Relaxed structures from a DFT study of these cases:
- bulk polar (Pca21) Hf0.5Zr0.5O2; ordered alloy, stress-free
- bulk rock-salt TiN; stress-free
- a shorted capacitor of polar (Pca21) Hf0.5Zr0.5O2 (001) between Ti-ended TiN(111) electrodes; 8 cation planes thick, ordered alloy, rock-salt TiN strained to fit the film, abrupt single-domain model

They can include metastable forms, forms that only their symmetry keeps from distorting, and reference structures, such as a clean host or a free molecule. Many lattices were held, and may come from another functional. Learned potentials proposed many of the starting structures, and made any amorphous part.

A periodic stack of film and electrode (24 Hf, 30 N, 10 Nb, 96 O, 30 Ti and 24 Zr atoms), relaxed in r2SCAN+rVV10 with its third lattice vector free:
214
Lattice="5.2453 0 0 0.0046 15.1053 0 1.0336 4.6042 30.2083" pbc="T T T"
Hf 5.208 9.911 0.05
Zr 2.58 12.562 0.071
O 3.464 5.89 0.636
O 0.812 1.497 0.687
O 0.831 6.581 0.706
O 3.431 0.796 0.786
O 3.474 10.939 0.769
O 0.834 11.548 0.771
O 4.104 3.466 1.051
O 1.468 3.919 1.057
O 4.115 8.526 1.114
O 1.456 13.956 1.132
O 1.478 8.947 1.225
O 4.132 13.574 1.203
Hf 0.22 2.518 2.439
Zr 2.845 4.89 2.437
Hf 0.251 7.574 2.5
Zr 2.858 9.925 2.539
Hf 0.236 12.603 2.518
Zr 2.858 14.947 2.532
O 4.618 5.867 3.138
O 4.616 0.849 3.213
O 1.97 1.56 3.15
O 1.993 6.588 3.157
O 4.645 10.893 3.211
O 2.012 11.643 3.187
O 3.907 3.508 3.655
O 1.264 3.909 3.658
O 3.935 8.523 3.715
O 3.933 13.563 3.749
O 1.277 13.98 3.732
O 1.29 8.941 3.755
Zr 2.517 2.523 4.991
Hf 5.14 4.866 4.973
Zr 2.518 7.555 5.034
Hf 5.144 9.899 5.041
Hf 5.139 14.94 5.033
Zr 2.521 12.594 5.054
O 3.378 5.824 5.637
O 0.749 1.545 5.682
O 0.739 6.576 5.67
O 3.366 10.854 5.668
O 0.74 11.614 5.702
O 3.366 15.899 5.659
O 4.092 3.487 6.218
O 1.444 3.91 6.217
O 4.081 8.516 6.266
O 1.439 8.937 6.277
O 4.084 13.559 6.279
O 1.437 13.979 6.272
Hf 5.479 2.539 7.517
Zr 2.855 4.877 7.522
Hf 5.482 7.573 7.545
Zr 2.854 9.91 7.567
Hf 5.479 12.607 7.559
Zr 2.858 14.947 7.559
O 2.005 1.582 8.163
O 4.635 5.85 8.182
O 2.012 6.614 8.16
O 4.64 10.878 8.199
O 2.013 11.654 8.174
O 4.641 15.924 8.192
O 3.935 3.495 8.759
O 1.291 3.917 8.76
O 3.941 8.523 8.798
O 1.291 8.948 8.805
O 3.939 13.562 8.803
O 1.296 13.987 8.8
Zr 2.521 2.523 10.05
Hf 5.141 4.867 10.04
Zr 2.513 7.568 10.078
Hf 5.128 9.897 10.079
Zr 2.508 12.592 10.087
Hf 5.138 14.928 10.067
O 3.361 5.817 10.668
O 0.731 6.594 10.703
O 3.339 10.837 10.673
O 0.709 11.641 10.691
O 3.362 15.886 10.682
O 0.736 16.663 10.69
O 4.085 3.487 11.29
O 1.44 3.912 11.287
O 4.064 8.514 11.333
O 1.424 8.951 11.332
O 4.071 13.553 11.328
O 1.421 13.987 11.329
Hf 5.488 2.531 12.548
Zr 2.862 4.882 12.564
Hf 5.487 7.586 12.587
Zr 2.851 9.918 12.619
Hf 5.473 12.594 12.594
Zr 2.868 14.926 12.596
O 2.038 11.701 13.129
O 4.665 5.827 13.184
O 2.028 6.625 13.185
O 4.672 10.822 13.155
O 4.665 15.905 13.209
O 2.038 16.698 13.158
O 3.962 3.488 13.817
O 1.313 3.907 13.813
O 3.953 8.492 13.869
O 1.295 8.954 13.872
O 3.948 13.54 13.861
O 1.307 13.998 13.865
Zr 2.545 2.504 15.047
Hf 5.153 4.875 15.047
Zr 2.502 7.559 15.123
Hf 5.069 9.879 15.114
Zr 2.448 12.6 15.119
Hf 5.122 14.92 15.105
O 3.26 10.799 15.506
O 0.641 11.665 15.565
O 3.358 15.873 15.646
O 3.393 5.823 15.658
O 0.721 6.6 15.695
O 0.782 16.643 15.705
O 4.1 3.49 16.38
O 1.452 3.907 16.357
O 1.333 8.966 16.413
O 3.985 13.529 16.396
O 3.953 8.479 16.476
O 1.304 14.026 16.467
Hf 5.576 17.662 17.534
Zr 2.915 4.819 17.587
Hf 5.52 7.625 17.622
Zr 2.739 9.981 17.597
Hf 5.379 12.544 17.574
Zr 2.905 14.846 17.656
O 4.628 10.691 17.925
O 2.025 11.883 17.925
O 1.748 6.336 18.136
O 4.331 16.23 18.123
O 4.389 6.106 18.492
O 1.734 16.419 18.511
Nb 4.51 10.535 20.046
Nb 1.888 12.032 20.042
Nb 1.753 18.068 20.149
Nb 4.383 4.513 20.157
Nb 1.767 6.023 20.203
Nb 4.398 16.549 20.183
Nb 4.334 7.45 20.275
Nb 1.79 9.04 20.319
Nb 4.418 13.523 20.298
Nb 1.721 15.115 20.282
N 2.625 4.486 21.48
N 5.316 6.01 21.502
N 2.608 7.484 21.525
N 5.221 9.014 21.478
N 2.721 10.565 21.468
N 5.344 11.996 21.462
N 2.617 13.544 21.476
N 5.233 15.077 21.51
N 2.711 16.57 21.474
N 5.247 18.096 21.476
Ti 3.525 6.007 22.625
Ti 3.544 9.024 22.642
Ti 0.898 10.539 22.649
Ti 3.525 12.018 22.648
Ti 0.919 13.537 22.628
Ti 0.91 16.574 22.596
Ti 3.527 18.075 22.63
Ti 0.895 4.503 22.655
Ti 0.919 7.524 22.681
Ti 3.548 15.053 22.662
N 1.787 15.053 23.849
N 4.412 16.576 23.84
N 1.775 18.089 23.842
N 4.385 4.498 23.853
N 1.773 6.007 23.869
N 4.394 7.516 23.876
N 1.784 9.032 23.876
N 4.412 10.529 23.87
N 1.782 12.034 23.869
N 4.41 13.526 23.86
Ti 2.649 4.498 25.109
Ti 5.27 6.005 25.129
Ti 2.65 7.512 25.142
Ti 2.667 10.535 25.137
Ti 5.292 12.036 25.143
Ti 2.672 13.54 25.125
Ti 5.273 15.051 25.099
Ti 2.656 16.589 25.097
Ti 5.259 18.098 25.09
Ti 5.26 9.034 25.152
N 0.934 16.565 26.248
N 6.114 4.5 26.301
N 3.502 6.007 26.32
N 0.924 7.531 26.331
N 6.141 10.539 26.334
N 3.527 12.034 26.328
N 0.904 13.538 26.325
N 3.557 15.066 26.255
N 3.507 18.082 26.272
N 3.546 9.005 26.377
Ti 1.839 15.05 27.344
Ti 4.436 16.565 27.322
Ti 4.312 4.482 27.415
Ti 1.711 6.006 27.432
Ti 4.449 7.465 27.409
Ti 1.8 9.066 27.396
Ti 4.366 13.565 27.438
Ti 1.757 18.101 27.363
Ti 4.41 10.536 27.462
Ti 1.796 12.038 27.477
O 5.357 15.12 28.511
O 2.737 16.6 28.512
O 2.473 4.424 28.683
O 5.264 5.871 28.657
O 5.153 18.124 28.743
O 2.476 13.633 28.787
Zr 3.59 7.052 30.192
Hf 6.21 9.556 30.193
Zr 3.555 12.14 30.181
Hf 6.136 19.603 30.153

A periodic stack of film and electrode (24 Hf, 30 N, 10 Nb, 96 O, 30 Ti and 24 Zr atoms), relaxed in r2SCAN+rVV10 with its third lattice vector free:
214
Lattice="5.2453 0 0 0.0046 15.1053 0 2.4086 -6.6056 30.1514" pbc="T T T"
Zr 2.423 2.563 0.074
Hf 5.066 15.02 0.062
O 3.562 11.039 0.742
O 3.399 0.913 0.764
O 0.749 1.568 0.791
O 3.569 6.034 0.809
O 0.92 6.546 0.782
O 0.935 11.566 0.829
O 4.109 8.623 1.046
O 1.46 8.993 1.043
O 4.03 3.535 1.065
O 1.392 14.074 1.073
O 1.394 4.01 1.175
O 4.051 13.594 1.177
Zr 2.79 5.025 2.441
Hf 5.413 7.63 2.393
Zr 2.787 10.033 2.386
Hf 5.434 12.642 2.446
Zr 2.755 -0.1 2.482
Hf 5.372 2.638 2.482
O 4.515 0.953 3.226
O 1.891 1.619 3.187
O 1.899 6.643 3.232
O 4.535 11.036 3.242
O 4.545 6.021 3.269
O 1.925 11.665 3.251
O 3.819 3.631 3.676
O 1.177 3.974 3.723
O 3.812 8.665 3.651
O 1.17 9 3.655
O 3.833 13.679 3.729
O 1.186 14.035 3.69
Hf 5.067 -0.082 4.985
Zr 2.45 2.609 4.979
Hf 5.084 4.977 4.995
Zr 2.471 7.657 4.967
Hf 5.089 9.989 4.96
Zr 2.467 12.662 5.008
O 3.323 0.907 5.706
O 0.696 1.598 5.727
O 3.335 5.962 5.723
O 3.351 10.984 5.727
O 0.725 6.629 5.761
O 0.708 11.658 5.752
O 1.391 -1.06 6.245
O 4.04 3.592 6.232
O 1.4 3.969 6.25
O 4.057 8.628 6.231
O 1.413 9.015 6.232
O 4.045 13.663 6.268
Zr 2.782 -0.069 7.519
Hf 5.405 2.619 7.512
Zr 2.78 4.971 7.509
Hf 5.425 7.665 7.505
Zr 2.797 10.016 7.513
Hf 5.422 12.691 7.523
O 1.916 1.634 8.224
O 1.934 11.713 8.237
O 4.53 0.943 8.267
O 4.542 5.996 8.261
O 1.912 6.664 8.264
O 4.555 11.013 8.27
O 3.85 -1.43 8.802
O 1.205 -1.043 8.793
O 3.843 3.612 8.762
O 1.202 3.985 8.773
O 3.858 8.645 8.782
O 1.216 9.027 8.786
Zr 2.467 2.584 10.045
Hf 5.091 4.972 10.017
Zr 2.476 7.657 10.046
Hf 5.088 9.994 10.043
Hf 5.055 -0.079 10.062
Zr 2.46 12.704 10.065
O 5.916 1.622 10.743
O 3.341 0.93 10.829
O 3.357 5.98 10.786
O 5.976 6.627 10.833
O 3.345 10.991 10.782
O 5.962 11.667 10.775
O 1.373 -1.053 11.327
O 4.04 3.623 11.263
O 1.398 3.985 11.301
O 4.067 8.631 11.332
O 1.42 9.01 11.333
O 4.014 -1.434 11.355
Hf 5.398 2.644 12.526
Hf 5.413 -2.431 12.56
Zr 2.797 4.965 12.554
Hf 5.458 7.665 12.586
Zr 2.827 10.008 12.586
Zr 2.758 -0.108 12.693
O 1.861 1.656 13.156
O 4.588 10.958 13.336
O 1.931 11.69 13.324
O 4.554 6.011 13.386
O 1.917 6.628 13.399
O 4.449 1.063 13.503
O 1.118 -1.05 13.826
O 3.898 3.622 13.752
O 1.272 3.951 13.84
O 3.916 -1.57 13.87
O 3.927 8.598 13.879
O 1.304 9.026 13.885
Zr 2.531 2.408 14.97
Zr 2.374 -2.301 15.099
Hf 5.14 4.909 15.058
Hf 5.079 9.949 15.113
Hf 4.78 -0.101 15.166
Zr 2.481 7.661 15.165
O 6.182 1.299 15.976
O 3.758 11.317 15.993
O 6.448 6.22 16.098
O 3.833 6.294 16.119
O 6.357 11.334 16.055
O 3.856 3.78 16.159
O 6.176 -1.301 16.32
O 6.494 3.69 16.369
O 3.84 8.804 16.392
O 6.416 8.795 16.408
O 3.704 1.316 16.464
O 3.661 -1.326 16.574
Zr 2.189 0.091 17.229
Hf 5.043 -2.751 17.403
Hf 5.076 2.668 17.45
Zr 2.55 5.014 17.44
Hf 5.158 7.406 17.364
Zr 2.519 10.131 17.506
O 3.364 -3.069 18.676
O 6.056 1.318 18.702
O 3.344 2.982 18.688
O 5.985 10.754 18.661
O 5.934 -1.526 18.852
O 3.277 -0.011 18.955
Ti 4.219 10.492 19.904
Ti 1.642 -3.033 20.035
Ti 1.629 2.992 20.015
Ti 4.195 4.481 19.967
Ti 6.795 6.011 19.996
Ti 4.149 7.481 20.047
Ti 6.752 9.076 19.996
Ti 4.164 -1.528 20.102
Ti 6.761 -0.014 20.147
Ti 4.139 1.497 20.104
N 2.391 7.536 21.036
N 2.443 -4.558 21.102
N 5.066 -3.045 21.097
N 2.439 4.492 21.134
N 5.047 5.995 21.077
N 5.019 9.022 21.076
N 2.42 -1.519 21.191
N 5.024 -0.011 21.212
N 2.433 1.493 21.203
N 5.084 2.985 21.15
Ti 5.886 -4.56 22.321
Ti 3.286 -3.054 22.345
Ti 5.903 4.514 22.324
Ti 3.304 5.997 22.306
Ti 5.925 7.508 22.274
Ti 3.282 9.043 22.278
Ti 5.94 -1.541 22.379
Ti 3.312 -0.038 22.387
Ti 5.951 1.483 22.396
Ti 3.314 2.997 22.373
N 4.172 -4.564 23.528
N 4.171 7.5 23.543
N 6.798 9.022 23.525
N 6.798 -3.049 23.564
N 4.181 -1.531 23.604
N 6.807 -0.008 23.643
N 6.801 2.996 23.644
N 4.182 4.491 23.603
N 6.796 5.992 23.563
N 4.177 1.496 23.655
Ti 2.445 -4.552 24.626
Ti 5.046 9.009 24.622
Ti 5.053 -3.035 24.693
Ti 2.402 7.499 24.671
Ti 2.427 -1.506 24.775
Ti 5.057 -0.012 24.839
Ti 2.449 4.471 24.815
Ti 5.063 5.97 24.751
Ti 2.414 1.487 24.912
Ti 5.04 2.974 24.896
N 5.906 -4.578 25.909
N 5.919 7.538 25.949
N 3.289 9.038 25.909
N 3.3 -3.08 25.968
N 5.922 -1.609 25.992
N 3.312 3.048 26.046
N 5.917 4.573 26.044
N 3.3 6.08 25.955
N 3.297 -0.1 26.08
N 5.951 1.423 26.059
Nb 4.147 -4.588 27.218
Nb 6.801 -3.121 27.25
Nb 4.2 1.475 27.234
Nb 6.807 3.019 27.249
Nb 4.176 7.578 27.231
Nb 6.774 9.045 27.207
Nb 6.811 6.08 27.334
Nb 4.186 -1.612 27.367
Nb 6.768 -0.185 27.378
Nb 4.125 4.651 27.355
O 3.265 -6.08 28.516
O 5.896 -4.586 28.51
O 3.299 6.31 28.649
O 3.359 -3.145 28.706
O 5.942 -1.846 28.668
O 6.02 7.604 28.694
Zr 4.928 5.938 30.013
Hf 7.552 -1.552 30.053
Zr 4.963 0.988 30.063
Hf 7.6 3.42 30.085
